DFT results

B35 iron germanide, C_{i}[0], 36-atom cell, Ge-rich
functional: PET-OMat-S (machine-learned potential)
formation energy E_f: 2.99 eV